DFT results

Mo(cyclo[CCHCHCHCHCH])(C6H6)/Mo(321) by rev-vdW-DF2 -> shortest Mo(adsorbate)–Mo(surface) bond length 2.58 Å, shortest adsorbate-to-substrate C–Mo bond distance 2.20 Å, longest C-C bond length in the adsorbate 1.51 Å, d_max(Mo-C) within the adsorbate 2.63 Å
MoNBr3 adsorbed on Mo/N-terminated β-Mo2N(001) by rev-vdW-DF2 -> shortest Mo(adsorbate)–Mo(surface) bond length 2.77 Å, shortest adsorbate-to-substrate Br–Mo bond distance 2.61 Å, shortest adsorbate-to-substrate N–Mo bond distance 2.02 Å, d_max(Mo-Br) within the adsorbate 2.82 Å, adsorbate Mo–N bond length 1.74 Å